Simulation summary

1. β-Al$_2$O$_5$Ti, +1.5% equibiaxial strain in (100): PBEsol strain-induced change in total energy 3.795 meV/atom, avg. in-plane stress (+ = tension) 3.859 GPa
2. Be$_3$S$_5$SeZn$_3$ (space group P3m1, trigonal), +1% equibiaxial strain in (0001): PET-MAD-S 1.6 (machine-learned potential) strain-induced change in total energy 1.826 meV/atom, avg. in-plane stress (+ = tension) 1.655 GPa